We ran GGA-PBEsol on a titanium atom occupying a hafnium lattice site in Hf2Zn intermetallic (No. 139) (1/18 substitution) and found that its substitutional energy is 0.14 eV.
When a neutral nickel vacancy (site 2 of 2) in Pd2Ni3GeSi3 (No. 38) (36-site supercell) is calculated with GGA-PBEsol, the near-Fermi-level density of states (DOS, window half-width ≈ 0.4 eV) is 0.368 states/eV per atom.